Simulation summary

| Compound | System | Method | Remark | Oxygen-17 quadrupolar coupling C_Q [MHz] |
|---|---|---|---|---|
| amorphous InGaZnO4 of low density (4.75 g/cm³) | O atom (bonded to 2 In and 1 Ga; 3.46 Å from the defect) at interstitial H (charge +1; as a hydroxyl; nearest metals In at 2.6 Å, In at 2.6 Å, In at 3.0 Å, Ga at 3.0 Å and Zn at 3.3 Å) | HSE06 on r2SCAN geometries | such values missed their lab check; a learned potential made the glass | 6.05 |